DFT results

## tin sulfide (Sn5S7) in P-3m1, ε_biax = +1.6% in the (0001) plane
rev-vdW-DF2 results
volume: 23.6 Å3/atom